{"formula": "ordered Sn0.2Ge0.8Te", "sg": "Cm", "case": "(001) plane strained biaxially by +2.4%", "xc": "GLLB-SC", "electron effective mass m* [m₀]": 0.22}
{"formula": "CdPbO2", "sg": "P4mm", "xc": "rev-vdW-DF2", "remark": "doubtful", "electron effective mass m* [m₀]": 0.70}
{"formula": "magnesium orthogermanate", "sg": "P-3m1", "case": "[11-20] axis strained by +1.6%, remaining dimensions unchanged", "xc": "r2SCAN meta-GGA", "electron effective mass m* [m₀]": 0.39}
{"formula": "ordered KCl0.2Br0.8", "sg": "I4/mmm", "xc": "DFT (PBE)", "electron effective mass m* [m₀]": 0.40}
{"formula": "CdI2-type magnesium iodide", "case": "(0001) plane strained biaxially by +2%", "xc": "PBE+D3(BJ)", "electron effective mass m* [m₀]": 0.48}
{"formula": "Pb3SnTi2O9", "sg": "Cm", "case": "-1% uniaxial strain along [010]", "xc": "BLYP", "remark": "doubtful: the cell may not be fully relaxed", "electron effective mass m* [m₀]": 1.22}
{"formula": "Pb6SeTe5", "sg": "P2/m", "xc": "GLLB-SC", "remark": "doubtful", "electron effective mass m* [m₀]": 0.15}
{"formula": "SnGeO2", "sg": "Cmc21", "case": "at 1 GPa", "xc": "rev-vdW-DF2", "electron effective mass m* [m₀]": 0.39}
{"formula": "Mg3Zr2O7", "sg": "I4/mmm", "xc": "DFT (PBE)", "electron effective mass m* [m₀]": 0.33}
{"formula": "BaPbHf2O6", "sg": "P4/mmm", "case": "(001) plane strained biaxially by -1.6%", "xc": "DFT (PBEsol)", "electron effective mass m* [m₀]": 0.63}
{"formula": "Mg2GeTiO6", "sg": "Cc", "xc": "r2SCAN meta-GGA", "remark": "doubtful", "electron effective mass m* [m₀]": 4.94}
{"formula": "ordered WSe1.5Te0.5", "sg": "P3m1", "case": "-2% uniaxial deformation along [11-20]", "xc": "rev-vdW-DF2", "remark": "doubtful", "electron effective mass m* [m₀]": 0.46}